With transition-state theory on RPBE with PBEsol's prefactor, we obtain for an adsorbed Ag monomer at a type-B step (triangular microfacet) on Hf(0001) (remark: the same calculation in r2SCAN+rVV10 missed its lab check on barriers; the program warned about an electronic state) a Γ_hop per path for step descent at 25 °C of 310 s⁻¹, a Γ_hop per path for step descent at 100 °C of 27000 s⁻¹, a Γ_hop per path for step descent at 250 °C of 4.5e+06 s⁻¹ and a Γ_hop per path for step descent at 400 °C of 7.6e+07 s⁻¹.

Calculations on Al/Al(111), single adatom at a B-type step with alternating Al and Ge edge atoms with transition-state theory on r2SCAN+rVV10 (remark: this method missed its lab check on barriers; the adatom is metastable, as it's lower once it enters or rearranges the surface; the added element's arrangement is assumed) yield a Γ_hop per path for step descent at 25 °C of 7.9e+10 s⁻¹.

With transition-state theory on RPBE with PBEsol's prefactor, we obtain for one Pt adatom at the A step of Pd(111), the step with a square microfacet (remark: the same calculation in r2SCAN+rVV10 missed its lab check on barriers; the adatom is metastable, as it's lower once it enters or rearranges the surface; the slab's magnetism may be an artefact) a Γ_hop per path for step descent at 25 °C of 300 s⁻¹, a Γ_hop per path for step descent at 100 °C of 28000 s⁻¹, a Γ_hop per path for step descent at 250 °C of 4.7e+06 s⁻¹ and a Γ_hop per path for step descent at 400 °C of 8.2e+07 s⁻¹.

Calculations on one Sb adatom at the A step of Re(0001), the step with a square microfacet with transition-state theory on RPBE with r2SCAN+rVV10's prefactor (remark: the same calculation in r2SCAN+rVV10 missed its lab check on barriers) yield a Γ_hop per path for step descent at 25 °C of 3e+07 s⁻¹, a Γ_hop per path for step descent at 100 °C of 2.8e+08 s⁻¹, a Γ_hop per path for step descent at 250 °C of 3.6e+09 s⁻¹ and a Γ_hop per path for step descent at 400 °C of 1.5e+10 s⁻¹.

Calculations on a single indium adatom at a close-packed step of Au(100) with transition-state theory on PBEsol with r2SCAN+rVV10's prefactor (remark: the same calculation in r2SCAN+rVV10 missed its lab check on barriers) yield a Γ_hop per path for step descent at 25 °C of 1900 s⁻¹, a Γ_hop per path for step descent at 100 °C of 130000 s⁻¹, a Γ_hop per path for step descent at 250 °C of 1.6e+07 s⁻¹ and a Γ_hop per path for step descent at 400 °C of 2.3e+08 s⁻¹.

Calculations on one Mo adatom at the A step of Zr(0001), the step with a square microfacet with transition-state theory on RPBE with PBEsol's prefactor (remark: the same calculation in r2SCAN+rVV10 missed its lab check on barriers; the program warned about an electronic state; the slab's magnetism may be an artefact; the prefactor is assumed, and may be tenfold off; only a scale, as the barrier is under 3 kT) yield a Γ_hop per path for step descent at 100 °C of 3e+11 s⁻¹, a Γ_hop per path for step descent at 250 °C of 6.3e+11 s⁻¹ and a Γ_hop per path for step descent at 400 °C of 9.4e+11 s⁻¹.

With transition-state theory on RPBE with PBEsol's prefactor, we obtain for an adsorbed Cr monomer at a type-B step (triangular microfacet) on Rh(111) (remark: the same calculation in r2SCAN+rVV10 missed its lab check on barriers; the search for paths was incomplete; a saddle lies slightly off the traced path) a Γ_hop per path for step descent at 25 °C of 13000 s⁻¹, a Γ_hop per path for step descent at 100 °C of 580000 s⁻¹, a Γ_hop per path for step descent at 250 °C of 4.4e+07 s⁻¹ and a Γ_hop per path for step descent at 400 °C of 4.8e+08 s⁻¹.

Calculations on one Mg adatom at the A step of Os(0001), the step with a square microfacet with transition-state theory on PBEsol with r2SCAN+rVV10's prefactor (remark: the same calculation in r2SCAN+rVV10 missed its lab check on barriers) yield a Γ_hop per path for step descent at 25 °C of 8.8e+09 s⁻¹, a Γ_hop per path for step descent at 100 °C of 2.7e+10 s⁻¹ and a Γ_hop per path for step descent at 250 °C of 1e+11 s⁻¹.